First-principles data

With SevenNet-l3i5 (machine-learned potential), we obtain for Lu₃NiPd₂Pb₃ [P6̄, No. 174] an arithmetic mean of the Voigt and Reuss shear moduli of 21.05 GPa, an E_Hill of 58.41 GPa, a Γ-point frequency of the computational cell's topmost phonon branch of 152.0 cm^-1, a mixing energy relative to LuNiPb and LuPdPb in the P6̄2m structure of 12.48 meV atom⁻¹, a polycrystalline Poisson's ratio ν (Hill average) of 0.387 and a polycrystalline longitudinal elastic wave velocity vl of 3.081 km/s.

With PET-OMat-S (machine-learned potential), we obtain for Mg4BC [P3m1] a formation energy of 0.08 eV atom⁻¹.